DFT results

Crystal  Space group  Case  experimental value  Theory  Calculated Eg^dir [eV]
rhombohedral SnGe4S2Se3  R3m  +2% biaxial strain in the (10-10) plane, other dimensions held  -  DFT (LDA)  0.296
trigonal In6PAs5  P3m1  -2.4% biaxial strain in the (0001) plane  -  DFT-HSE06  0.565
monoclinic ordered Hf0.5Zr0.5O2  C2/m  -  -  HSE06@PBE  5.486
alpha-disodium molybdate  -  -0.75% biaxial strain in the (111) plane  unstrained Na2MoO4 (Fd-3m): optical gap 4.57 eV (absorption edge from [F(R)hv]^2 plot, UV-Vis diffuse reflectance)  PBE0@PBE  6.945
CdTeMoO6  -  sheet  -  HSE06@PBE  4.838
orthorhombic LiAuO  Fddd  at 5 GPa  -  DFT-PBEsol  0.337
Sc2In2SeS3Te2  -  two-dimensional (2D) nanosheet  -  DFT-HSE06  0.874
tetragonal LiInO2 (lithium indate)  I4_1/amd  -3.6% biaxial strain in the (001) plane, other dimensions held  -  GLLB-SC  4.853